Simulation summary

According to PBE, W3MoS5Te2Se (Pm) has a theoretical energy gap of 0.9 eV.

According to r2SCAN, monoclinic Mg2Zn3CdO6 (Cm) has an average electron effective mass of 0.23 m₀.

According to RPBE, a (010)-oriented surface of monoclinic GeSiN2O (Cm) (9.0 Å thick film) has a valence band maximum below the vacuum level of 6.3 eV.

At the PBEsol level, a (110)-oriented surface of tetragonal CoRuAl2 (P4/mmm) (8.2 Å thick film) shows a surface energy per unit area of 2.5 J/m^2.